Calculated properties

At the r²SCAN level, Ni3SeS2 [Imm2] shows a net spin moment of 0.1 μB/atom.
At the r²SCAN level, Lu2O3 [Pbcn] shows a net spin moment of 0.0 μB/atom.
According to r²SCAN, NbV2Si [Ama2] has a net spin moment of 0.2 μB/atom.
According to r²SCAN, Li2SnS2 [P-3m1] has a net spin moment of 0.0 μB/atom.
At the r²SCAN+rVV10 level, CdCu2P8 [P-1] shows a net spin moment of 0.0 μB/atom.
At the r²SCAN level, WMgErLiN4 [Pc] (remark: 4f moments left out) shows a net spin moment of 0.0 μB/atom.
According to r²SCAN, Os3Ba2Si5 [Ibam] has a net spin moment of 0.0 μB/atom.
At the r²SCAN level, rhombohedral NiLaO3 shows a net spin moment of 0.2 μB/atom.
According to HSE, Rb4Zn7Pb6Sb10 [R3c] has a net spin moment of 0.0 μB/atom.
According to r²SCAN, Zr3SiO8 [I-42m] has a net spin moment of 0.0 μB/atom.
At the r²SCAN level, Ba2Mn3GaGeAs3 [P1] (remark: the magnetic order is undecided) shows a net spin moment of 0.5 μB/atom.
According to rev-vdW-DF2, MoSiSe2S2 [P3m1] has a net spin moment of 0.0 μB/atom.
At the r²SCAN level, AlRb5O4 [P21/c] shows a net spin moment of 0.0 μB/atom.
At the r²SCAN level, W2Si3O12 [P213] shows a net spin moment of 0.0 μB/atom.
At the r²SCAN level, CuCo9Cs5As10 [P4/n] (remark: the magnetic order is undecided) shows a net spin moment of 0.1 μB/atom.
According to r²SCAN, WPt [Pmma] has a net spin moment of 0.0 μB/atom.
According to r²SCAN+rVV10, CdTe3 [I4/mcm] has a net spin moment of 0.0 μB/atom.
At the r²SCANh level, Al13Mg7YC14 [P1] shows a net spin moment of 0.0 μB/atom.
At the HSE06+D3 level, SnAl2ZnP4 [I-4] shows a net spin moment of 0.0 μB/atom.
At the r²SCAN level, CoPaC2 [P4/nmm] shows a net spin moment of 0.0 μB/atom.
According to r²SCAN, Sc2CS [P63/mmc] has a net spin moment of 0.0 μB/atom.
According to r²SCAN+rVV10, Hg2PoS [I-42d] has a net spin moment of 0.0 μB/atom.
At the r²SCAN level, W2TaKSi6N12 [P-62m] shows a net spin moment of 0.0 μB/atom.
At the r²SCAN+rVV10 level, PdBaS2 [Cmcm] shows a net spin moment of 0.0 μB/atom.